DFT results

1. amorphous In-Ga-Zn oxide (In:Ga:Zn = 1:2:1), Ga atom (bonded to 5 O; 3.42 Å from the defect) at interstitial H (charge +1; as a hydroxyl; nearest metals Ga at 2.3 Å, In at 2.6 Å, Ga at 2.8 Å, Ga at 2.8 Å and Ga at 2.9 Å): r2SCAN (remark: such values missed their lab check; a learned potential made the glass) ⁷¹Ga QCC (C_Q) -15.3 MHz, quadrupolar asymmetry 0.12
2. reaction Mo(CH₂CHCH₂)₄* + O* → Mo(CH₂CHCH₂)₃(CH₂CHCH)* + OH* on Mo(110) precovered with 9.1 O per nm², 1.75 nm² cell: rev-vdW-DF2 (remark: this method missed its lab check on clean surfaces' barriers) reaction barrier referenced to the separately adsorbed reactants 1.48 eV
3. InGaZnO₄ in the amorphous phase, Zn atom (bonded to 5 O; 3.72 Å from the defect) at an O vacancy with one H 3.4 Å away (charge -1; as H on metal; the missing O was bonded to 3 In and 1 Ga; the metals nearest to the vacant site are Ga at 1.5 Å, Zn at 1.9 Å, Ga at 2.2 Å, Zn at 3.2 Å and Ga at 3.3 Å): HSE06 on r2SCAN geometries (remark: such values missed their lab check; a learned potential made the glass; metals trap two of the electrons, and in HSE06 such forms are almost never as stable as charge +1) QCC C_Q for Zn-67 4.2 MHz
4. N on Si's site with added H near the interface of pseudomorphic Si0.75Ge0.25 on Si(001), 0.3 Å into the Si from interface 1: HISS (remark: one site in one model; shallow levels aren't counted) stable charge state for EF from EV to EC in Si₀.₇₅Ge₀.₂₅ 0.00 e
5. nickel monoaluminide (NiAl) (space group Pm3̄m), Re in solid solution, rich limits set by the pure elements or spontaneous vacancies, ignoring other compounds: PBEsol on r2SCAN geometries (remark: the same calculation in r2SCAN missed its lab check) activation energy for Ni-vacancy-mediated diffusion at equilibrium under Ni-rich conditions, referenced to the most stable site 4.75 eV, equilibrium Ea for Ni-vacancy-assisted diffusion from the ground-state site, Al-rich 3.43 eV
6. InGaAs2, recoiling In atom, CuAu-ordered zinc blende structure, bonded to 4 As, 144-atom cell at 0 K, kicked along [1 0.68 -0.52], 62° from pointing at a bonded neighbour, on a line that passes 1.3 Å from the As atom 4.7 Å ahead, one trajectory after a recoil of 10.9 eV: RPBE on r2SCAN geometries (remark: not checked against measurements) excess potential energy ΔE_pot over the pristine lattice at the trajectory's highest-energy snapshot 7.25 eV
7. Si–Si hydrolysis of SiF₃-SiH₃ (silicon cluster model, aqueous, H₃PO₄-assisted), 3 further explicit waters, etchant at 1 mol/L, associative path: ωB97M-V/SMD//B3LYP-D4 (remark: this method missed its lab check) electronic energy of the reactant complex relative to the isolated reactants -37.9 kJ mol⁻¹, ΔE_elec of TS1 (Si–O formation, 2 H transfers) vs. separated reactants -0.4 kJ mol⁻¹, Eel(adduct intermediate) − Eel(separated reactants) -32.4 kJ mol⁻¹, electronic energy of transition state 2 with respect to the isolated reactants, Si-Si cleavage and 2 H transfers 59.9 kJ mol⁻¹, relative electronic energy of the product complex (separated reactants set to zero) -143.0 kJ mol⁻¹
8. α-cristobalite SiO2(101) with 4.9 single silanols per nm², band of the Si-O stretch of O bonded to Hf and Si (mixed with the Hf-O stretch of O bonded to Hf and Si; one mode per cell) at the reacting site before the step O-HfCl3* + Me2NNH2 → O-HfCl2(NHNMe2)* + HCl (earlier: HfCl4 binds at O-H and loses Cl as HCl), 1.6 nm² cell: PBEsol (remark: such values missed their lab check in r2SCAN+rVV10) ω_harm 1010 cm^-1